Simulation summary

alpha-stannous oxide (space group P4/nmm, #129), vacancy-hydrogen pair (V(O)–H(i)), charge +1, Cs but nearly D2d symmetry by r2SCAN meta-GGA (remark: the H fills the vacancy) -> mean distance from H to 3 Sn neighbours (for the defect's H, 72-site cell, one k-point) 2.322 Å, net spin moment 0 μB